DFT results

We ran DFT-HSE06 on erbium orthoferrite (ErFeO3) in Pnma (r2SCAN+rVV10 optimized structure) (remark: on the structure from r²SCAN+rVV10, of the electrons alone, at long wavelengths) and found that its real part of the refractive index is 2.23 and its birefringence Δn is 0.0576.
When rock-salt barium sulfide is calculated with HSE06+D3 (remark: of the electrons alone, at long wavelengths), the real part of the refractive index is 2.09 and the birefringence Δn is 0.000. When it is measured, the refractive index is 2.155 (at 589 nm, 298 K).